Computed values

crystal, symmetry, system, method, total magnetic moment of the cell with one extra Pd atom relative to the pristine cell [μB]
Ni3B, Pnma, palladium interstitial, r²SCAN, 2.11